Calculated properties

## MgLaPt (space group P4/nmm)
hybrid DFT (HSE06) results
remark: doubtful: it includes the strain energy of another functional's geometry
ΔHf: -0.94 eV atom⁻¹

## MgScInZn (space group Pmmm)
AM05 results
ΔHf: -0.30 eV atom⁻¹